DFT results

Crystal	Symmetry	System	Functional	Remark	Result	experimental value
InGaAs2	R3m	neutral As vacancy (next to 4 In), 32-atom cell, from the pure elements	PW91	doubtful: it includes the strain energy of another functional's geometry	formation energy E_f 2.07 eV	-
ordered In₀.₈Ga₀.₂As	Cm	neutral missing In atom (VIn) (site 1 of 4), 30-atom simulation cell, with respect to the elemental phases	LDA	doubtful: it includes the strain energy of another functional's geometry	formation energy E_f 3.43 eV	-
MgZnO2	R-3m	P substituting for O (next to 3 Mg and 3 Zn), 1 in 16	HSE06	doubtful	total spin moment per cell 1 μ_B	-
CoNiSi2	Pmn21	(010) surface, 5.2 Å film	RPBE	doubtful: it includes the strain energy of another functional's geometry	surface energy 2.41 J m⁻²	-
lanthanum yttrium oxide	P3m1	(112̄0) facet, t_film = 7.6 Å	PBE0@PBE	-	theoretical lowest direct bandgap 5.246 eV	-
Cu2ZrP2	P-3m1	(0001) surface, 18.2 Å film	RPBE	doubtful: it includes the strain energy of another functional's geometry	surface energy 0.50 J m⁻²	-
TlBiSe2	R-3m	(11-20) surface, 4.3 Å film	PBE	-	conduction band minimum below the vacuum level 3.29 eV	-
AsSbSTe₂	R3m	nanosheet, 1-layer	LDA	-	conduction band minimum below the vacuum level 4.35 eV	-
In2Ga	I4/mmm	(001) surface, 12.6 Å film	PBE	-	work function 4.08 eV	-
BaNi₂P₂ (barium nickel phosphide)	I4/mmm	(101) facet, t_film = 3.8 Å	PBE	-	surface energy 0.70 J m⁻²	-
ordered LaAu₃Sn₀.₅Si₀.₅Al	C2/m	-	PET-OMAD-S (machine-learned potential)	-	ΔEf -0.59 eV/atom	-
Na3LiAgCl3Br2	Imm2	(100) surface, 4.0 Å film	HSE06	-	theoretical VBM–CBM gap 4.35 eV	-
Al2InGa3Sb6	Cm	(010) surface, 13.1 Å film	PET-MAD-S 1.6+D3(BJ) (machine-learned potential)	-	surface energy 0.73 J m⁻²	-
monoclinic calcium carbide-II	-	-	PBE0@PBE	-	theoretical VBM–CBM gap 4.03 eV	-
chalcopyrite copper indium sulfide	-	(110) facet, t_film = 7.8 Å	r²SCAN	-	surface energy 0.52 J m⁻²	-
ordered In₀.₅Al₀.₂₅Ga₀.₂₅P	Cm	(010) facet, t_film = 8.1 Å	PBE0@PBE	-	theoretical VBM–CBM gap 2.73 eV	bulk In0.5Al0.25Ga0.25P (alloy, F-43m): band gap 2.25 eV (disordered alloy, at direct-indirect crossover composition)
Cd2I2BrCl	-	sheet	PET-OMat-S (machine-learned potential)	doubtful: the cell and its end members may not have kept one structure	mixing energy relative to isostructural Cd₂I₃Cl and Cd₂Br₃Cl sheets 0.736 meV atom⁻¹	-
Hf2ZrIn3C6	P2/m	-	PET-OMAD-S (machine-learned potential)	-	ΔEf 0.37 eV/atom	-
GeSi₈C₃	P3m1	-	PBEsol	-	unit-cell parameter a 3.389 Å; unit cell dimension c 17.79 Å	-
CdI2-type magnesium iodide	-	nanosheet, 3L	r2SCAN+D3(BJ)	-	conduction band minimum below the vacuum level 2.46 eV	-
Li2MgAg4Zn	R-3m	-	PBE	-	C33 109.8 GPa; C44 16.14 GPa	-
beta-silicon nitride	-	-	PBE	-	unit-cell parameter a 7.665 Å; unit cell dimension c 2.927 Å; ρ 3.128 g/cm^3; ⟨dNN⟩ 1.745 Å; smallest interatomic separation 1.743 Å	a = 7.606 Å (β), density 3.2 g/cm³ (β, whisker)
VWCN	R3m	(112̄0) facet, t_film = 9.0 Å	PBEsol	-	work function 4.52 eV	-
C40 tantalum disilicide	-	(0001) facet, t_film = 10.9 Å	PBEsol	-	work function 4.25 eV	TaSi2 (P6222): work function 4.71 eV (298 K)